Calculated properties

We ran HISS on BeCdSn2SbAs3 (space group Cm) (-3.6% biaxial strain in the (001) plane) and found that its calculated energy gap is 0.4 eV.

We ran hybrid DFT (HSE06) on GaAl2InBAs5 (space group Cm) (biaxially strained by +2% in the (001) plane) and found that its calculated energy gap is 1.2 eV.

We ran PET-MAD-S 1.6 (machine-learned potential) on ordered Ba0.25Sr0.75Te (space group Cmmm) and found that its incompressibility is 34 GPa.

When Ag2GeTe3 (space group Imm2) is calculated with MS-B86bl, the calculated energy gap is 0.0 eV. As measured, Ag2GeTe3 (phase not stated) has a band gap of 0.25 eV (thermal gap, transport).